Simulation summary

At the r2SCAN+rVV10 and r2SCAN level, K2NiAs2 in Cmcm shows a dimensionless Fröhlich coupling strength for electrons of 0.812, an electron-polaron binding energy E_b of 15 meV, a polaronic electron mass of 0.39 m_0 and an average LO phonon energy of 18 meV.
According to HSE06 + spin-orbit coupling, holes in F5KLiY in P2_1/c (remark: The holes are so heavy that they may hop rather than move in bands, which the calculation assumes) has a thermopower S with 1e+18 carriers/cm³ at 300 K of 781 uV/K, a thermopower S with 1e+19 carriers/cm³ at 300 K of 583 uV/K, a thermopower S with 1e+20 carriers/cm³ at 300 K of 384 uV/K and a thermopower S with 1e+21 carriers/cm³ at 300 K of 183 uV/K.